Compound; Symmetry; System; Theory; Result
NbW3CoNi3Ge4; Pm; -; SevenNet-0 (machine-learned potential); bulk modulus 217 GPa
K₃LiIrO₄ (potassium lithium iridium oxide); C2/c; neutral vacant K site (Va_K) (9-fold site), supercell size: 36 atoms, reference: pure elements; r2SCAN; formation energy 2.47 eV